Q: What does LC-ωPBE-D3(BJ)/SMD//B3LYP-D4 give for the reaction Zr(OH)3-OZr(OH)3 + HO2⁻ (aq, Zr-O cleavage, anion O-O bond kept, ZrO2 cluster model) (1 M etchant, 3 more waters treated explicitly, bond from the metal to the incoming group forms first) (remark: this method missed its lab check; includes the metal's uptake of water; the metal may hold too few waters; forms with a further bridge, which can be much lower, were left out)?
A: The G_rel of the reactant complex (RC) at 25 °C, with the infinitely separated reactants set to zero is -85.7 kJ mol⁻¹, the relative Gibbs energy of TS1 (Zr-O formation, 25 °C, separated reactants taken as zero) is -73.5 kJ mol⁻¹, the ΔG for forming the first intermediate, with the bond unbroken and a new non-water ligand on the metal, from the separate reactants at 25 °C is -114.6 kJ mol⁻¹, the Gibbs free energy of the second intermediate (bond intact, new non-water ligand on the metal) relative to the separated reactants at 25 °C is -118.7 kJ mol⁻¹, the Gibbs free energy of TS3 (H transfer) relative to the separated reactants at 25 °C is -84.1 kJ mol⁻¹ and the Gibbs energy ΔG at 25 °C of the third intermediate referenced to the separated reactants (uncleaved bond, new ligand other than water at the metal centre) is -132.4 kJ mol⁻¹.

Task: estimate the RPBE at r2SCAN's lattice result for the C_i–Sn_C complex in carbon (space group Fd-3m, No. 227) (charge -2, Cs symmetry, local vibrational mode: the 3rd highest of 6 found about its light atoms, mostly of atoms other than the defect's C) (remark: the defect has a further local mode, which wasn't calculated).
Answer: harm. freq. 1498 1/cm

Task: estimate the HSE06 ΔSCF on r2SCAN geometries result for an O atom (neighbours In at 2.13 Å (which has 5 O), In at 2.17 Å (6 O), In at 2.33 Å (4 O), In at 2.33 Å (6 O); 2.11 Å from the defect) at an O vacancy holding one H (charge -1; as H on metal; the missing O was bonded to 3 In and 1 Ga; nearest metals In at 1.9 Å, In at 2.0 Å, Ga at 2.1 Å, In at 2.7 Å and Ga at 3.7 Å) in amorphous In-Ga oxide (In:Ga = 3:1) (remark: not checked against measurements; a learned potential made the glass; it may ionize in a larger cell; metals trap two of the electrons, and in HSE06 such forms are almost never as stable as charge +1; without the cell's charged background, about 0.2 eV higher per unit of positive charge).
Answer: O 1s chemical shift in binding energy, referenced to the average of all O sites in the defect-free film -0.28 eV

Task: estimate the DFT (r2SCAN) result for an O atom (bonded to 2 In and 2 Ga; to 2 In and 1 Ga without the defect; 3.13 Å from the defect) at interstitial H (charge +1; as a hydroxyl; nearest metals Zn at 2.3 Å, In at 2.6 Å, Ga at 2.8 Å, Zn at 2.9 Å and Ga at 2.9 Å) in amorphous indium gallium zinc oxide with an atomic ratio of In:Ga:Zn = 1:3:2 (remark: not checked against measurements; a learned potential made the glass; includes a lasting rearrangement of the glass; without the cell's charged background, about 0.2 eV higher per unit of positive charge; with the core hole its sign may differ).
Answer: O 1s binding energy shift in the initial-state approximation, relative to the O mean in the pristine film 0.04 eV and O 1s binding energy shift in the initial-state approximation, relative to the same atom without the defect -0.16 eV

Task: estimate the DD-r2SCAN result for Re on Sn's site in rutile SnO2 (space group P42/mnm) (in its lowest form at each charge) (remark: the supercell may bias an open shell's anisotropy; not checked against measurements).
Answer: ∂E^f/∂ε_biax, (001) plane, tensile ε > 0, q = +1, EF = VBM 85 meV/% and formation energy change per unit tensile strain under [100] uniaxial stress, q = +1, EF at the valence band maximum 17 meV/%

Task: estimate the DFT (r2SCAN) result for vacancy-mediated migration of sodium in intermetallic OsAl (space group Pm-3m, No. 221) (substituting for Os, as a complex with a vacant Os site).
Answer: Bader charge of Na in the lowest-energy configuration 0.72 e, m_Na, lowest-energy state 0 Bohr magnetons, ground-state relaxation volume 6.0 Å3, shortest Na-Al distance in the lowest-energy state 2.71 Å and shortest Na-Os distance in the lowest-energy state 2.98 Å

Task: estimate the r2SCAN+rVV10 result for ZrO2:Ca (Pca2₁, 6.25% cation-site substitution, 3.12% of O sites vacant for charge balance) ((001) film, +2% biaxial strain, one Zr30Ca2O62 SQS) (remark: not checked against measurements; the polar phase is strongly distorted; linear only in small fields).
Answer: tr(ε^S)/3 (static, relative) 51.2, out-of-plane static dielectric constant at fixed strain 84.0, static dielectric tensor component ε11 at fixed strain, with 1 along the long axis a 24.3, static dielectric constant along b at fixed strain 45.3 and ε33^S (static, polar axis c) 84.0

Task: estimate the HSE06-D3(BJ)//r2SCAN+rVV10 result for the etch step Br2(g) → 2 Br (each on 1 Cu), with the surface's Cu-Cu formed, and Cu-Cu and Cu-Cu parted (Br2 breaking its Br-Br bond) on clean Cu2O(111) surface (1.24 nm² surface cell) (remark: its electronic state is in doubt; the surface is metastable, as it has a lower form).
Answer: calculated post-reaction thin-slab bandgap (products adsorbed, surface states included) 0.67 eV

Q: What does HISS give for Ga on Si's site next to a vacancy of Ge in zinc-blende SiGe (space group F-43m) (an ordered alloy, net spin 0 μB at charge +1 and 1 μB at charge 0) (remark: the same atoms are lower as another defect; such values missed their lab check)?
A: The Eem for electron capture at q = +1 (vertical, if radiative) is 1.11 eV, the vertical electron photoionization energy of the defect in charge state 0 is 1.35 eV and the vertical optical ionization energy, hole to the valence band, initial charge state +1 is 0.24 eV.

Q: What does DFT (PBEsol) give for the band of the O-H stretch of OH bonded to Si (3 modes per cell) at the reacting site after the step O-H* + HfCl4 → O-HfCl3* + HCl on Si(111) with each topmost Si atom capped by a single OH group (cell area 1.2 nm²) (remark: an idealized termination; the product may have lower forms)?
A: The average length of the bonds undergoing the stretching vibration is 0.975 Å.

Task: estimate the DFT (r2SCAN) result for a Zn atom (bonded to 4 O; 3.94 Å from the defect) at an O vacancy holding two H (charge +2; as one H on metal and a hydroxyl; the missing O was bonded to 2 In and 1 Zn; nearest metals Zn at 1.9 Å, In at 2.3 Å, In at 2.5 Å, Zn at 2.7 Å and In at 3.4 Å) in amorphous In-Zn oxide (In:Zn = 5:1) (remark: not checked against measurements; a learned potential made the glass; without the cell's charged background, about 0.2 eV higher per unit of positive charge; with the core hole its sign may differ).
Answer: Zn 1s binding energy shift in the initial-state approximation, relative to the Zn mean in the pristine film 0.21 eV and Zn 1s binding energy shift in the initial-state approximation, relative to the same atom without the defect 0.01 eV

Q: What does DD-PBE0 on HSE06 geometries give for the v_Ga–Te_As complex in zinc blende gallium arsenide (space group F-43m, No. 216) (charge -1, spin 1/2, about Cs symmetry, nucleus: Ga with 4 As at 2.45 to 2.48 Å, 2.45 Å from the atom with the most spin, mean of 2 alike) (remark: sensitive to the k-mesh; the isotropic part lacks core polarization)?
A: The Fermi contact term for ⁶⁹Ga is -23.4 MHz and the dipolar hyperfine coupling T(⁶⁹Ga) (A∥ = A_iso + 2T) is 5.38 MHz.

Q: What does DFT (r2SCAN) give for Bi-doped Si3Ge (P-4m2, 1.56% of Ge sites substituted, 1.9×10²⁰ cm⁻³) (long-range-ordered alloy, regularly spaced neutral dopants, constrained to the pristine r2SCAN cell) (remark: not checked against measurements)?
A: The difference in Fermi level depth in the conduction band (with SOC minus without, undoped host, rigid bands, equal electron count) is 0.000 eV.

Task: estimate the DFT (r2SCAN) result for interstitial Pt in zinc-blende ZnS (space group F-43m).
Answer: QTAIM charge of the Pt atom with the defect in the +2 charge state 0.15 e, QTAIM charge of the Pt atom with the defect in the +1 charge state -0.13 e and QTAIM charge of the Pt atom with the defect in the 0 charge state -0.32 e

Q: What does DFT (PBEsol) give for a lone Cr adatom on the H-terminated 4H-SiC(0001) surface, one H per top-layer Si (remark: the same calculation in r2SCAN+rVV10 missed its lab check on barriers)?
A: The adatom migration barrier for hopping in the most favorable direction is 0.112 eV.

Task: estimate the DFT (r2SCAN) result for an O atom (bonded to 1 In and 3 Zn; 2.75 Å from the defect) at an O vacancy holding one H (charge +1; as H on metal; the missing O was bonded to 1 In and 3 Zn; nearest metals Zn at 1.8 Å, Zn at 1.8 Å, Zn at 2.0 Å, In at 2.4 Å and Ga at 3.6 Å) in amorphous indium gallium zinc oxide with an atomic ratio of In:Ga:Zn = 1:1:4 (remark: not checked against measurements; a learned potential made the glass; without the cell's charged background, about 0.2 eV higher per unit of positive charge; with the core hole its sign may differ).
Answer: O 1s binding energy shift in the initial-state approximation, relative to the O mean in the pristine film -0.02 eV and O 1s binding energy shift in the initial-state approximation, relative to the same atom without the defect 0.26 eV